First-principles data

r2SCAN meta-GGA gives (Ga, Lu) co-doped layered hexagonal AlN with 12.5% Ga and 12.5% Lu on the cation sites, layers held flat (stress-free, one quasi-random Al36Ga6Lu6N48 cell) (remark: not checked against measurements) an energy relative to the wurtzite-type (B4) structure of 239.8 meV per formula unit.

r2SCAN+rVV10 predicts that cubic rocksalt (B1) AlN with boron and gadolinium substituting 8.33% and 8.33% of the cations, respectively (stress-free, one quasi-random Al40B4Gd4N48 cell) (remark: this method missed its lab check) has an energy relative to the wurtzite-type (B4) structure of 367.7 meV per formula unit.

HSE06 on r2SCAN+rVV10 geometries predicts that cubic rocksalt (B1) AlN with gallium and yttrium substituting 12.5% and 12.5% of the cations, respectively (stress-free, one quasi-random Al36Ga6Y6N48 cell) (remark: the same calculation in r2SCAN+rVV10 missed its lab check) has an energy relative to the wurtzite-type (B4) structure of 393.4 meV per formula unit.

r2SCAN meta-GGA predicts that cubic rocksalt (B1) GaN with beryllium and tin substituting 8.33% and 8.33% of the cations, respectively (stress-free, one quasi-random Ga40Be4Sn4N48 cell) (remark: the same calculation in r2SCAN+rVV10 missed its lab check) has an energy relative to the wurtzite-type (B4) structure of 848.7 meV per formula unit.

HSE06 on r2SCAN+rVV10 geometries predicts that layered hexagonal (held flat) Al0.67Sc0.33N with As on 2.08% of the anion sites (stress-free, one quasi-random Al32Sc16N47As cell) (remark: not checked against measurements) has an energy relative to the wurtzite-type (B4) structure of 126.1 meV per formula unit.

DFT (PBEsol) predicts that hafnium-doped zinc blende ZnO, 2.08% of cation sites, with vacancy compensation on 2.08% of cation sites (stress-free, one quasi-random Zn46HfO48 cell) (remark: not checked against measurements) has an energy relative to the wurtzite-type (B4) structure of 21.4 meV per formula unit.

r2SCAN meta-GGA gives layered hexagonal (held flat) ZnO with Sn on 4.17% of the cation sites and compensating vacancies on 4.17% of the cation sites (stress-free, one quasi-random Zn44Sn2O48 cell) (remark: not checked against measurements) an energy relative to the wurtzite-type (B4) structure of 68.6 meV per formula unit.

r2SCAN meta-GGA predicts that layered hexagonal (held flat) AlN with Be on 4.17% of the cation sites and Si on 4.17% of the cation sites (stress-free, one quasi-random Al44Be2Si2N48 cell) (remark: not checked against measurements) has an energy relative to the wurtzite-type (B4) structure of 249.6 meV per formula unit.